Co2Si (Pnma), antisite disorder, long-range order parameter 0.91, where 1 is ordered and 0 random, begun with parallel moments by DFT-PBEsol -> minimum Si–Si nearest-neighbor distance 2.37 Å, minimum Si–Co nearest-neighbor distance 2.19 Å, minimum Co–Co nearest-neighbor distance 2.27 Å